Computed values

## InScSe₂ (P6₃/mmc), +1% isotropic strain within the (0001) plane
GW (G₀W₀@HSE06) results
computed bandgap energy: 0.59 eV

## Al6PAs5 (P-4m2)
DFT-HSE06 results
computed bandgap energy: 2.05 eV